Computed values

- amorphous In-Ga mixed oxide with a molar In-to-Ga ratio of 1:5, O atom (bonded to 1 In and 2 Ga at 1.82 to 2.13 Å), defect-free, quenched sample 6: r2SCAN (remark: such values missed their lab check; a learned potential made the glass) quadrupole coupling C_Q of ¹⁷O 5.51 MHz, field-gradient asymmetry η 0.77
- homoepitaxial Ti adatom on Ti(0001) under 1.5% biaxial tensile strain: RPBE (remark: not checked against measurements) hopping diffusion barrier in the easiest direction 0.064 eV